We ran DFT-HSE06 on C substituting for Be in wurtzite beryllium oxide (q = -4, off-site relaxation to a geometry resembling C_i + neighboring vacancy) and found that its carbon–oxygen separation (2nd closest O atom neighbouring C or its initial position) is 2.77 angstrom, its C–O stretching force constant for the 2nd nearest O atom among the neighbors of C and of its initial site is 3.4 eV/Å², its C···O contact distance for the 3rd to 4th closest of the O atoms adjacent to C or to its site before relaxation is 2.94 angstrom and its C–O stretching force constant for the 3rd to 4th nearest O among the neighbors of C and of its initial site is 0.4 eV/Å². We ran DFT-HSE06 on C substituting for Zn in zinc oxide (defect charge +2, C relaxes away from the ideal site) and found that its C–O distance for the 3 nearest O atoms among the neighbors of C and of its initial site is 1.30 angstrom and its C–O distance (4th nearest O among the neighbors of C and of its original site) is 2.74 angstrom.